When the band of the bend of CH bonded to two C and Ru (the 2nd highest in wavenumber of 5 such; one mode per cell) at the reacting site before the step O-Ru(C5H5)* + H2O → O-Ru(OH)* + CpH (earlier: RuCp2 binds at O-H and loses Cp as CpH) on α-cristobalite SiO$_{2}$(101) surface with 4.9 single silanol groups per nm² (in-plane cell area of 1.6 nm²) is calculated with r2SCAN+rVV10 (remark: not checked against measurements), the infrared intensity (per cell, field normal to the surface) is 0.0 km/mol.